Simulation summary

With r²SCAN, we obtain for Pd₅Au₂Al (I4/mmm) a CIELAB lightness L* of 84, an a* value of 0.00, a CIELAB b* of 5 and a CIELAB chroma C* of 5.
Calculations on Co₂CrGa Heusler alloy with r²SCAN yield a CIELAB lightness L* of 80, an a* value of 0.00, a CIELAB b* of -5 and a CIELAB chroma C* of 5.
With r²SCAN, we obtain for TaO₂ (I4₁/amd) a CIELAB lightness L* of 86, an a* value of -10, a CIELAB b* of 27 and a CIELAB chroma C* of 29.
With r²SCAN, we obtain for LaNiBC (P4/nmm) a CIELAB lightness L* of 72, an a* value of 1, a CIELAB b* of 2 and a CIELAB chroma C* of 2.
Calculations on Ho5Au2Bi (I4/mcm) with r²SCAN yield a CIELAB lightness L* of 73, an a* value of 3, a CIELAB b* of 8 and a CIELAB chroma C* of 8.
With r²SCAN, we obtain for Pd₅SnSb (P4/mmm) a CIELAB lightness L* of 84, an a* value of 1, a CIELAB b* of 10 and a CIELAB chroma C* of 10.
Calculations on CaLaPd₅Sb₂ (P4/mmm) with r²SCAN yield a CIELAB lightness L* of 77, an a* value of -2, a CIELAB b* of 4 and a CIELAB chroma C* of 5.
With r²SCAN, we obtain for Y₃Ir₂AuZn₃ (P-62m) a CIELAB lightness L* of 78, an a* value of 6, a CIELAB b* of -1 and a CIELAB chroma C* of 6.
Calculations on Ta7Nb5 (Cmmm) with r²SCAN yield a CIELAB lightness L* of 72, an a* value of 5, a CIELAB b* of -4 and a CIELAB chroma C* of 6.
With r²SCAN, we obtain for HfRhSn (P-62m) a CIELAB lightness L* of 77, an a* value of -3, a CIELAB b* of 0.00 and a CIELAB chroma C* of 3.
Calculations on Ba₂PdZn₃Sn₄ (P-4m2) with r²SCAN yield a CIELAB lightness L* of 79, an a* value of -5, a CIELAB b* of 1 and a CIELAB chroma C* of 5.
With r²SCAN+U, we obtain for TlNiO₃ (Pnma) a CIELAB lightness L* of 55, an a* value of 2, a CIELAB b* of 0.00 and a CIELAB chroma C* of 2.
Calculations on ScFe₂Ga₂C (P4/mmm) with r²SCAN yield a CIELAB lightness L* of 71, an a* value of 3, a CIELAB b* of -2 and a CIELAB chroma C* of 3.
With r²SCAN+rVV10, we obtain for B1 LaTe a CIELAB lightness L* of 54, an a* value of 10, a CIELAB b* of 21 and a CIELAB chroma C* of 23.
Calculations on V₄Ru₄Rh₅ (I4/m) with r²SCAN yield a CIELAB lightness L* of 87, an a* value of 0.00, a CIELAB b* of 0.00 and a CIELAB chroma C* of 1.
With r²SCAN, we obtain for La₂Pd₂GeAs (P-6m2) a CIELAB lightness L* of 67, an a* value of 8, a CIELAB b* of 1 and a CIELAB chroma C* of 8.
With r²SCAN, we obtain for Cu3SbSe4 (I-42m) a CIELAB lightness L* of 62, an a* value of 1, a CIELAB b* of -4 and a CIELAB chroma C* of 4.
Calculations on Mn2Ni3As (R-3m) with r²SCAN yield a CIELAB lightness L* of 79, an a* value of 2, a CIELAB b* of 9 and a CIELAB chroma C* of 9.
Calculations on SrPtAs (P63/mmc) with r²SCAN yield a CIELAB lightness L* of 79, an a* value of 0.00, a CIELAB b* of 26 and a CIELAB chroma C* of 26.
Calculations on CuIn₂SbO₆ (R3) with r²SCAN yield a CIELAB lightness L* of 40, an a* value of 0.00, a CIELAB b* of -2 and a CIELAB chroma C* of 2.
Calculations on BaMgPt₂Ga (I-4m2) with r²SCAN yield a CIELAB lightness L* of 77, an a* value of 4, a CIELAB b* of 10 and a CIELAB chroma C* of 11.
With r²SCAN, we obtain for NbCrMnGa (F-43m) a CIELAB lightness L* of 80, an a* value of -1, a CIELAB b* of -2 and a CIELAB chroma C* of 2.
With r²SCAN, we obtain for ScMg4Zr (Pmmm) a CIELAB lightness L* of 85, an a* value of -1, a CIELAB b* of 9 and a CIELAB chroma C* of 9.
With r²SCAN, we obtain for Sc2NiAl (P4/mmm) a CIELAB lightness L* of 74, an a* value of 1, a CIELAB b* of -1 and a CIELAB chroma C* of 2.